First-principles data

compound & space group & theory & energy of mixing from SnS2 and HfS2 in the Fd-3m structure [meV/atom] \\
\hline
rhombohedral HfSn3S8 (hafnium tin sulfide) & R-3m & r2SCAN & 45.43 \\